DFT results

formula & space group & system & experiment & functional & remark & result \\
\hline
LaAg2Zn4 & I4/mmm & - & - & DFT (r2SCAN) & - & nearest neighbours (Zn–Zn) 2.56 Å; nearest neighbours (Ag–Ag) 2.71 Å; nearest neighbours (La–Zn) 3.02 Å \\
Zr$_{2}$Ag$_{4}$Zn$_{3}$ & Fmmm & - & - & DFT (r2SCAN) & elastically unstable & density 8.85 g/cm³ \\
FrGd2F7 & Cmmm & 155Gd Mössbauer spectrum & - & DFT (r2SCAN) & - & isomer shift against a source in SmPd3 (Gd) 0.59 mm/s; quadrupole coupling (Gd) 3.03 mm/s; field gradient Vzz (Gd) 6.89 ×10²¹ V/m²; field gradient's asymmetry (Gd) 0.74 \\
Rb$_{2}$Pt(CN)$_{4}$ & Imma & - & - & DFT (r2SCAN) & - & bulk over shear modulus 3.11; longitudinal sound speed 2.82 km/s; transverse sound speed 1.34 km/s; mean sound speed 1.50 km/s; Debye temperature 162 K; minimum lattice thermal conductivity 0.40 W/(m K) \\
ordered BaMg$_{0.2}$Zn$_{0.8}$ & P4/mmm & - & - & DFT (r2SCAN) & - & mean Bader charge (Ba) 1.01 e; mean Bader charge (Mg) -0.75 e; mean Bader charge (Zn) -1.08 e \\
B$_{2}$O$_{3}$ & P2$_{1}$2$_{1}$2$_{1}$ & - & - & DFT (r2SCAN) & - & mean electron effective mass 0.88 electron masses \\
NbW6Mo & P4/mmm & - & - & DFT (r2SCAN) & - & mean interband ε2 from 800 to 2500 nm 27 \\
Sr$_{2}$PdZnAl$_{6}$ & R-3 & - & - & DFT (r2SCAN) & - & volume 21.9 Å³ per atom \\
MgHfN$_{2}$ & I4$_{1}$/amd & - & - & hybrid DFT (HSE06) & - & theoretical least direct gap 1.78 eV; theoretical band gap with spin-orbit coupling 1.72 eV; theoretical least direct gap with spin-orbit coupling 1.72 eV \\
Rb(O$_{2}$)$_{4}$F$_{6}$ & P-1 & - & - & r²SCAN+rVV10 & - & volume 14.2 Å³ per atom \\
V$_{11}$Rh & Immm & - & - & DFT (r2SCAN) & - & volume 13.2 Å³ per atom \\
Y$_{5}$Pt$_{2}$ & C2/c & - & - & DFT (r2SCAN) & - & states at the Fermi level 1.08 per eV per atom \\
Ca4PtCu & C2/c & - & - & DFT (r2SCAN) & - & interband ε2 (3 eV) 3.4; interband ε2 (5 eV) 3.6 \\
HfMo7 & Im-3m & - & - & DFT (r2SCAN) & - & reflectance (450 nm) 61 %; reflectance (550 nm) 62 %; reflectance (633 nm) 63 %; reflectance (650 nm) 63 % \\
Cs$_{2}$Np$_{3}$O$_{8}$(SeO$_{3}$)$_{2}$ & P-1 & - & - & DFT (r2SCAN) & - & electron density of states mass 11 m_e; effective density of conduction states at 300 K 8.6e+20 per cm³; distance to the next conduction band of its spin 0.00 eV; hole density of states mass 24 m_e; effective density of valence states at 300 K 3e+21 per cm³; distance to the next valence band of its spin 0.03 eV \\
Hf3Pd4Bi4 & I-42m & - & - & DFT (r2SCAN) & - & electron mass (in the ab plane) 0.16 m_e; electron mass (along c) 0.82 m_e \\
FeNi$_{8}$Pd$_{3}$ & Pm & - & - & DFT (r2SCAN) & - & net magnetic moment 0.83 μB per atom \\
C$_{6}$H$_{2}$KN$_{3}$O$_{7}$ & P2$_{1}$/m & - & - & r²SCAN+rVV10 & - & hole mass (at 3° from a) 1.2 m_e; hole mass (along b) 10 m_e; hole mass (at 3° from the normal to the ab plane) 18 m_e \\
GaRhO3 & R-3 & - & - & DFT (r2SCAN) & - & volume 10.2 Å³ per atom \\
Ti$_{4}$GaGe$_{7}$ & I-4m2 & - & - & DFT (r2SCAN) & - & states at the Fermi level per eV per atom of its element (Ti 3d) 0.48; states at the Fermi level per eV per atom of its element (Ga 4s) 0.006; states at the Fermi level per eV per atom of its element (Ga 4p) 0.065; states at the Fermi level per eV per atom of its element (Ge 4s) 0.006; states at the Fermi level per eV per atom of its element (Ge 4p) 0.067 \\
AgIn3Sn2 & Cmmm & - & - & DFT (r2SCAN) & - & electrons per atom (filled shells, Ag 4d) 9.8; band centre from the Fermi level (filled shells, Ag 4d) -5.21 eV; electrons per atom (filled shells, In 5s) 1.4; band centre from the Fermi level (filled shells, In 5s) -4.47 eV; electrons per atom (filled shells, In 5p) 1.7; band centre from the Fermi level (filled shells, In 5p) -3.82 eV \\
LaAtBr & Cmcm & - & - & r²SCAN+rVV10 & - & unscreened plasma energy of free electrons 2.41 eV; least unscreened plasma energy over polarisations 0.36 eV; lowest plasmon 8.87 eV; interband onset 0.60 eV; sunlight absorbed by an opaque piece 76 %; daylight through a 10 nm film 82 % \\
NaNO & P2$_{1}$/c & - & NaNO (phase not stated): density 2.47 g/cm³ & DFT (r2SCAN) & - & shear modulus 21.9 GPa; Young's modulus 56.6 GPa; Poisson ratio 0.29; density 2.54 g/cm³; hydrostatic bulk modulus 43.5 GPa; universal anisotropy index 0.89 \\
C$_{9}$H$_{12}$ClCuN$_{5}$O$_{6}$ & P-1 & - & - & r²SCAN+rVV10 & - & energy above hull 378 meV/atom; cohesive energy 4.51 eV/atom; density 1.90 g/cm³ \\